DFT results

missing O atom near the interface of La-doped HfO₂/SiO₂ on an Si(001) substrate, 1.0 Å into the amorphous HfO2 from interface 2, the first interface of SiO2 with HfO2, total charge 0, reaction: the O vacancy + H2 → 2 H on its cations | HSE06 hybrid DFT (remark: one path at one site in one model; not checked against measurements) | energy of the initial state relative to the neutral site alone and H2 in the gas 0.25 eV | energy of the transition state relative to the neutral site alone and H2 in the gas 0.75 eV | energy of the final state relative to the neutral site alone and H2 in the gas -0.34 eV
O vacancy near the interface of a-Al₂O₃ on ML WSe₂, 1.7 Å into the amorphous Al2O3 from interface 1, total charge 0, reaction: the O vacancy + H2 → 2 H on its cations | HSE06+D3(BJ) (remark: one path at one site in one model; an end point may not be fully relaxed; may include a change elsewhere in the stack; not checked against measurements) | energy of the initial state relative to the neutral site alone and H2 in the gas 0.27 eV | energy of the transition state relative to the neutral site alone and H2 in the gas 1.32 eV | energy of the final state relative to the neutral site alone and H2 in the gas -0.46 eV